{"formula": "the gas-phase protolysis Ga(CH3O)(CH3)2 + CH3OH → Ga(CH3O)2(CH3) + CH4", "xc": "ωB97X-D3(BJ)", "newly formed Ga–O bond distance in product 1 [Å]": 1.78, "Mayer bond order (MBO) of the newly formed Ga–O bond in the first product": 1.09, "q_Hirshfeld(Ga) in product 1 [e]": 0.62, "H-C distance (new bond, second product) [Å]": 1.10, "Mayer bond index for the H-C bond formed in the second product": 1.00}
{"formula": "first saddle point on the reaction path for Ga–O bond rupture by HF in water-solvated Ga(OH)F(H₂O)-OGa(OH)₂(H₂O) (cluster model for Ga₂O₃)", "case": "3 further explicit waters, etchant at 1 mol/L, a path on which the metal first binds the new group; at this point: Ga-F forms and H transfer", "xc": "B3LYP-D4/C-PCM", "gallium–oxygen separation along the bond to the leaving group [Å]": 1.920, "imag. freq. (abs. value) [cm-1]": 135, "length of the forming Ga–F bond [Å]": 2.439, "angle θ between the incipient bond and the bond to the leaving group (LG) [°]": 83}